Within detailed balance with unit sticking on rev-vdW-DF2, Al(dmap)I2 adsorbed on Al/Cu-terminated θ-CuAl2(101) (dmap: 1-dimethylamino-2-propoxide) (remark: this method missed its lab check on binding energies; some starts fell apart, so it may be short-lived) is found to have a log10 of the desorption rate constant in s⁻¹ (200 °C) of 3.1, a log10 of the desorption rate constant in s⁻¹ (300 °C) of 5.8 and a log10 of the desorption rate constant in s⁻¹ (400 °C) of 7.6.
Within r2SCAN ΔSCF on r2SCAN+rVV10 geometries, a C atom (in C5HCuF6O2; bonded to 3 F and C; one of 2 alike) of the adsorbed product of the step Si-H* + Cu(hfac)2 → Si-Cu(hfac)* + Hhfac on Si(100)-(2×1), with one H on each dimer atom (coverage 0.85 per nm²) (remark: its lab check passed, but had no case like this; the product may have lower forms) is found to have a core-level C 1s binding energy (from the vacuum level of the adsorbate-free surface, calibrated to one measured line) of 296.78 eV.
Within transition-state theory on HSE06-D3(BJ)//r2SCAN+rVV10, the reaction O-W(NtBu)2(NMe2)* + H2O → O-W(NtBu)2(OH)* + HNMe2 (co-reactant's ligand exchange; following O-H* + W(NtBu)2(NMe2)2 → O-W(NtBu)2(NMe2)* + HNMe2; the grafted W is bonded to two O of the surface) on hydroxylated m-HfO2(-111) (2.3 terminal OH nm⁻², 2.3 bridging OH nm⁻²) (1.31 nm² surface cell) (remark: r2SCAN+rVV10 missed its lab check on barriers; a higher saddle may lie on the way; the barrier may be largely the molecule's release from another site) is found to have a log10 of the rate of crossing the barrier in s⁻¹ (from the gas at 1 Torr, per free site, 300 °C) of -5.4, a log10 of the rate of crossing the barrier in s⁻¹ (from the gas at 1 Torr, per free site, 400 °C) of -4.1, a log10 of the rate constant of crossing the barrier in s⁻¹ (from the adsorbed state, 100 °C) of -14.3, a log10 of the rate constant of crossing the barrier in s⁻¹ (from the adsorbed state, 200 °C) of -8.3, a log10 of the rate constant of crossing the barrier in s⁻¹ (from the adsorbed state, 300 °C) of -4.4 and a log10 of the rate constant of crossing the barrier in s⁻¹ (from the adsorbed state, 400 °C) of -1.6.
the elementary step CoCl2* → CoCl* + Cl* on CoSi(100) (Co/Si termination, Si precoverage 13.7 nm⁻²) (surface cell area 1.17 nm²) was studied in harmonic transition-state theory on optB88-vdW//rev-vdW-DF2 (remark: the same calculation in rev-vdW-DF2 missed its lab check on clean surfaces' barriers; it may split as it lands; the saddle has no imaginary mode on a rigid slab), where its log10 of the forward rate constant in s⁻¹ (200 °C) equals 12.4, its log10 of the forward rate constant in s⁻¹ (300 °C) equals 12.4 and its log10 of the forward rate constant in s⁻¹ (400 °C) equals 12.5.
Within PBEsol ΔSCF on HSE06 geometries, a Si atom (bonded to 3 O at 1.61 to 1.63 Å and 1 Si at 2.33 Å; 1.2 Å from the defect's centre; 2.3 Å into the amorphous SiO2 from the interface) at an O vacancy (charge 0; 2.5 Å into the amorphous SiO2 from the interface) in a stack of SiO2 film on the Si(111) substrate (remark: atoms' shifts narrowly missed their lab check; one small model of the interface; the frozen core made Si's shifts 12% too large in test molecules; includes this model's interface dipole) is found to have a core-level Si 2p binding-energy shift (relative to the mean line inside the Si without the defect) of 2.49 eV, an initial-state part of the Si 2p shift (relative to the mean line inside the Si without the defect) of 0.87 eV and a final-state (screening) part of the Si 2p shift (relative to the mean line inside the Si without the defect) of 1.62 eV.
Within LAK on r2SCAN geometries, a Ga atom (bonded to 5 O; 3.91 Å from the defect) at an O vacancy (charge 0; the missing O was bonded to 4 Ga; nearest metals Ga at 2.0 Å, Ga at 2.1 Å, Ga at 2.3 Å, Ga at 2.3 Å and Ga at 3.1 Å) in amorphous-phase Ga2O3 (remark: such values missed their lab check; a learned potential made the glass) is found to have a quadrupole coupling C_Q of ⁷¹Ga of -23.4 MHz.
Within HSE06, the vacancy-boron pair (Vac_Ga–B_Ga) in hexagonal GaN (lowest-energy structure taken separately for each charge) (remark: the spin is unsure; not checked against measurements) is found to have a change in formation energy at a hydrostatic volume change of +1.5% (charge 0) of 169 meV, a change in formation energy at +2% biaxial strain in the (001) plane (charge 0) of 234 meV and a change in formation energy at +1% strain under uniaxial stress along [100] in the most favourable orientation (charge 0) of 6 meV.
Within PBEsol ΔSCF on r2SCAN+rVV10 geometries, a surface Co atom (bonded to 9 Co, and to C and O of the adsorbate; 0.1 Å above the adsorbate-free surface's top heavy atom) beside intact adsorbed acetone on adsorbate-free Co (0001) facet (1.19 nm⁻² coverage) (remark: about the mean of a spin-split line) is found to have a core-level Co 2p3/2 binding-energy shift (relative to the substrate's own line) of -0.04 eV.